Simulation summary

Within PBEsol, Th2NAsO [#1] is found to have a volume of 19.4 Å3/atom. CsAlAsH [#156] was studied in TM, where its volume equals 24.1 Å3/atom.